Computed values

compound; case; functional; remark; nuclear quadrupole coupling constant C_Q of ⁶⁷Zn [MHz]
low-density amorphous InGaZnO4 (4.75 g/cm³); Zn atom (bonded to 4 O at 1.91 to 2.07 Å), no defects, quench #1; HSE06 on r²SCAN geometries; "such values missed their lab check; a learned potential made the glass"; -12.3